When indium gallium aluminum oxide (InGa2AlO6) (Cm, #8) is calculated with DFT-PBEsol, the energy of mixing from Ga3AlO6 and In3AlO6 in the Cm structure is -9.462 meV/atom.